Calculated properties

1. triclinic Ca2Fe(PO4)2·4H2O (space group P-1): r2SCAN+U energy above the convex hull 0.0 meV/atom, density 2.83 g/cc [experiment: density 2.8 g/cm³ (anapaite, 298 K)]